* added Au atom in a-W36Si14N50, atom relaxed after insertion at the largest voids, unweighted mean over sites: DFT-r2SCAN (remark: a learned potential made the glass) Bader charge of Au at rest -0.21 e, volume assigned to gold at rest by Bader partitioning of the charge density 22.8 Å³, atomic magnetic moment of Au at a local energy minimum 0 μB, distance from Au to its nearest neighbor at rest 2.26 Å
* m-hafnium(IV) oxide, C incorporated on the O sublattice complexed with Lu incorporated on the Hf sublattice, energetically preferred configuration in each charge state: DD-r²SCAN (remark: not checked against measurements) relaxation volume in charge state +3 with the Fermi level at the valence band maximum 7.7 Å³, relaxation volume at charge +3, Fermi level at the bottom of the conduction band 11.4 Å³, dE_f/dε_∥ ((001) biaxial strain, tension positive, charge state +3, E_F = E_VBM) -164 meV/%, dE_f/dε (uniaxial stress ∥ [100], tensile ε > 0, q = +3, E_F = E_VBM) 19 meV/%
* ferroelectric o-phase (Pca21) Hf0.5Zr0.5O2 (001) layer between two grounded Ti-terminated TiN (111) contacts, 8 cation layers, ordered alloy, rock-salt TiN pseudomorphic to the film, abrupt, single domain, P = 0 for cubic fluorite, electrode metal of the first plane at the top interface substituted by W, P pointing away from the top interface: RPBE on r²SCAN+rVV10 geometries (remark: not checked against measurements; the film became distorted at an interface; the reference film became distorted at an interface) shift in the top-interface electron SBH from the unmodified interface's 0.35 eV
* In-Ga-Zn oxide (amorphous, 3:2:1 metal atomic ratio), O atom (bonded to 1 In, 2 Ga and 1 Zn at 1.85 to 2.52 Å), pristine, quenched model 3: LAK on r²SCAN geometries (remark: such values missed their lab check; a learned potential made the glass) ¹⁷O C_Q 3.55 MHz
* bixbyite diindium trioxide, Zn incorporated on the In sublattice complexed with Zn incorporated on the In sublattice, 0 charge state, on the indium site with 6 oxygen neighbors between 2.13 and 2.23 Å: DFT-r2SCAN (remark: such values missed their lab check) ΔE_B(O 1s) w.r.t. perfect bulk (initial-state approx., 1 atom, 3.1 Å from defect center) -0.08 eV, ΔE_B(O 1s) w.r.t. perfect bulk (initial-state approx., 1 atom, 3.3 Å from defect center) 1.85 eV, ΔE_B(O 1s) w.r.t. perfect bulk (initial-state approx., 1 atom, 3.5 Å from defect center) -0.28 eV, ΔE_B(O 1s) w.r.t. perfect bulk (initial-state approx., 1 atom, 3.8 Å from defect center) 0.09 eV, ΔE_B(O 1s) w.r.t. perfect bulk (initial-state approx., 1 atom, 5.8 Å from defect center) 0.35 eV, ΔE_B(O 1s) w.r.t. perfect bulk (initial-state approx., 1 atom, 6.0 Å from defect center) 0.31 eV
* Si0.5Ge0.5(100)-(2×1), with one H on each dimer atom, one impact of a neutral 25 eV Ar atom, incident along the normal, aimed at a point 0.1 Å from the highest Si atom, on a line that passes 0.50 Å from H 1.4 Å above the top and 0.10 Å from Si at the top, slab at 0 K, depths below the host's highest atom, negative above it: r²SCAN molecular dynamics (remark: one trajectory, not a mean) potential energy change at 1.2 fs 0.00 eV, potential energy change at 7.1 fs 0.12 eV, potential energy change at 13.1 fs 0.96 eV, potential energy change at 18.9 fs 2.59 eV, potential energy change at 25.5 fs 5.05 eV, potential energy change at 32.5 fs 11.46 eV
* freestanding (011)-oriented ZrO2 thin film 8 cation layers thick, cut from the ferroelectric orthorhombic Pca2_1 phase, polar axis along c, each face with 1 × (2 N substituted for 3 O) per 38 Å² surface cell: LDA on r²SCAN+rVV10 geometries (remark: not checked against measurements; includes the effect of the field from its faces' net charge; the bare film is only metastable) ΔE_rxn for the bare film reacting with NH3 to release H2O, per 3 O exchanged for 2 N (negative = exothermic) 4.174 eV
* c-boron nitride, Si incorporated on the B sublattice complexed with a missing N atom, charge -1, spin 1/2, about C1 symmetry, nucleus: B with 3 N at 1.54 to 1.61 Å and 1 Si at 2.02 Å, 2.7 Å from the atom with the most spin: DFT-HSE06 ¹¹B quadrupolar coupling constant C_Q -2.00 MHz, EFG asymmetry (V_xx − V_yy)/V_zz 0.39, spin-up minus spin-down electron count in the atom's Voronoi cell 0.094 electrons, s-projected spin magnetization within the atom's PAW sphere 0.012 electrons, N_p↑ − N_p↓ in the atom's PAW sphere 0.047 electrons
* gaseous TeH(hmds), name: (bis(trimethylsilyl)amido)hydridotellurium: G0W0@ωB97X-D3(BJ)//ωB97X-D3(BJ) (remark: not checked against measurements) negative of the energy of occupied level 8 relative to vacuum, counted from the highest, degenerate levels grouped 12.9 eV, negative of the energy of occupied level 9 relative to vacuum, counted from the highest, degenerate levels grouped 13.4 eV, negative of the energy of occupied level 10 relative to vacuum, counted from the highest, degenerate levels grouped 13.7 eV, negative of the energy of occupied level 11 relative to vacuum, counted from the highest, degenerate levels grouped 14.2 eV, negative of the energy of occupied level 12 relative to vacuum, counted from the highest, degenerate levels grouped 14.5 eV, negative of the energy of occupied level 13 relative to vacuum, counted from the highest, degenerate levels grouped 14.9 eV
* wurtzite gallium mononitride [P63mc], Al incorporated on the Ga sublattice complexed with Mn incorporated on the Ga sublattice, charge 0, spin 2, about Cs symmetry, nucleus: Ga with 4 N at 1.95 Å, 3.18 Å from the atom with the most spin, mean of 2 alike: DFT-HSE06 (remark: the isotropic part lacks core polarization) isotropic hyperfine parameter a(⁶⁹Ga) 14.7 MHz, b(⁶⁹Ga) (axial hf term, A∥ = a + 2b) 0.85 MHz
* bare AlN(10-10) slab, etch step *NH2 + *NH → *N + NH3(g) (NH3 forming from NH2 and a neighbouring NH; once the site has reacted with 3 HBr), periodic slab with a lateral area of 0.93 nm²: r²SCAN+rVV10 (remark: not checked against measurements; a better way to the gas may need less; the initial surface may have a lower form) ΔE_overall (maximum of later-state minus earlier-state energy, incl. desorption) 4.42 eV
* anatase TiO2 with 2 W for Ti and 1 Ti vacancy in 16 formula units, lowest arrangement found, stress-free, space group C2: r²SCAN+rVV10 (remark: not checked against measurements) calculated energy gap 2.3 eV
* SiH(CH3)2(N(CH3)2) + Al(CH3)3 → Si(CH3)3(N(CH3)2) + AlH(CH3)2 (gas phase, ligand exchange): transition-state theory with Eckart tunneling on r²SCAN-D4//ωB97X-D3(BJ) (remark: not checked against measurements) common logarithm of the high-pressure limiting rate coefficient in cm³ molecule⁻¹ s⁻¹ at 100 °C -26.7, common logarithm of the high-pressure limiting rate coefficient in cm³ molecule⁻¹ s⁻¹ at 200 °C -24.7, common logarithm of the high-pressure limiting rate coefficient in cm³ molecule⁻¹ s⁻¹ at 300 °C -23.3, common logarithm of the high-pressure limiting rate coefficient in cm³ molecule⁻¹ s⁻¹ at 400 °C -22.3
* an O vacancy near the interface of SiO2 on 4H-SiC(1-100), 0.4 Å into the amorphous SiO2 from interface 1, at a site bonded to 2 Si: HISS (remark: one site in one model; the same calculation in HSE06 missed its lab check) defect level (+2/0) above E_V of 4H-SiC 0.70 eV
* α-cristobalite SiO2(101) surface with 4.9 single silanols/nm², etch step (*O)SiF2(CH3) + HF(g) + NH3(g) → *OH + NH3(g) + SiF3(CH3)(g) (HF breaking the last Si-O back bond, with NH3 as the proton's relay), periodic slab with a lateral area of 1.63 nm²: HSE06-D3(BJ)//r²SCAN+rVV10 with a CCSD(T) cluster correction (remark: r2SCAN+rVV10 missed its lab check on barriers; a barrierless path may exist; a higher saddle may lie on the way; a proton is already shared or passed in the adsorbed state; the saddle covers only a later part of the step) activation energy from the adsorbed state 0.77 eV, ΔE_overall (maximum of later-state minus earlier-state energy, incl. desorption) 1.60 eV
* clean β-Ga2O3(010), ordered monolayer of the phosphonic acid C8H19O3P (R-PO(OH)2 → RPO3H* + H*, R = octyl, H* on a surface anion), packing density 2.91 molecules/nm², 2 per supercell: rev-vdW-DF2 (remark: this kind of calculation missed its lab check; such changes were mostly too negative; protons moved, so the layer isn't quite the equation's product; includes a rearrangement of the surface) ΔWF upon coating (vacuum-level offset, band bending not included) -1.08 eV
* P on In's site near the interface of Al2O3 on In-terminated InP(001), 0.9 Å into the InP from interface 1, the upper cation-terminated (001) face of InP against Al2O3, at a site bonded to 2 O + 2 P: DFT-HSE06 (remark: one site in one model; includes a wider rearrangement of the stack; not converged with the cell's size; this method missed its lab check) U_eff (q = -1) 0.17 eV
* Σ81 (778)[1-10] symmetric tilt grain boundary in bcc Ta: PBEsol + Landauer transport (remark: the same calculation in r2SCAN missed its lab check; a lower structure may exist; may depend on the cell's size) specific resistance (resistance × area) 1.06 fΩ m², electron reflection coefficient R (mean) 65.0 %, Landauer conductance per unit area 0.6163 ×10¹⁵ S/m²
* 4H-SiC [P63mc], Be on Si's site, 4H polytype, charge 0, C1 symmetry, local vibrational mode: the highest of 2, mainly a stretch of C-Be, in a phonon gap: DFT-r2SCAN (remark: its lab check passed, but had no case like this; the ground state's spin is unsure) ¹²C→¹³C isotope shift of the harmonic frequency for one C atom 1.78 Å from the defect's Be -16.0 cm⁻¹
* solid C12H36AsClN2Si4 (SMILES C[Si](C)(C)N([As](Cl)N([Si](C)(C)C)[Si](C)(C)C)[Si](C)(C)C), 8-formula-unit primitive cell of the Pbca molecular solid: rev-vdW-DF2 (remark: this method missed its lab check on differences between like compounds; this functional's sublimation energies depend on the pseudopotentials) magnitude of the static lattice energy (vibrations neglected) 123.2 kJ mol⁻¹, subl. enthalpy (298 K, ΔE_static − 2RT approximation) 118.2 kJ mol⁻¹, ΔE (crystal → unrelaxed gas-phase molecules) 130.2 kJ mol⁻¹, negative of the intramolecular strain energy in the crystal -7.1 kJ mol⁻¹
* β-Si3N4(0001) with 6.0 NH2 and 6.0 NH per nm², band of the N-H stretch of hydrogen-bonded NH2 bonded to Si (the higher in wavenumber of 2 such; one mode per cell) at the reacting site before the step N-Hf(NH2)(NMe2)2* + NH3 → N-Hf(NH2)2(NMe2)* + HNMe2 (earlier: Hf(NMe2)4 binds at N-H and loses NMe2 as HNMe2, then NH3 replaces the grafted group's NMe2 with NH2, releasing HNMe2), 1.5 nm² cell: rev-vdW-DF2 (remark: such values missed their lab check in r2SCAN+rVV10) band position (harmonic approximation) 3450 cm⁻¹
* unmodified platinum (111), ordered monolayer of the phosphonic acid C11H25O3P (R-PO(OH)2 → RPO3H* + ½ H2, R = undecyl), packing density 3.75 molecules/nm², 1 per supercell: rev-vdW-DF2 (remark: this kind of calculation missed its lab check; such tilts were far too large) chain tilt angle from the surface normal 50 degrees
* elementary step BH3* → BH2* + H* on Cl-covered Mo(321) with 7.2 preadsorbed Cl atoms per nm², simulation cell of 1.11 nm² in the surface plane: r²SCAN+rVV10//rev-vdW-DF2 (remark: not checked against measurements; the layer rearranges into a higher form than its reference, and a lower one may exist) Δ_rE for separately adsorbed species -0.60 eV
* F-terminated wurtzite ZnO(10-10) with 11.9 F/nm², ligand transfer F* + SiHCl(CH3)2 → Cl* + SiHF(CH3)2, which hands Cl to a top Zn atom (originally bonded to 4 F and 1 O), lateral cell area of 1.34 nm²: r²SCAN+rVV10 (remark: this method missed its lab check on barriers; a lower path may exist; a more strongly bound state lies off this path; the surface is metastable, as it has a lower form) max_(i<j) (E_j − E_i) along the reaction path, including desorption 0.52 eV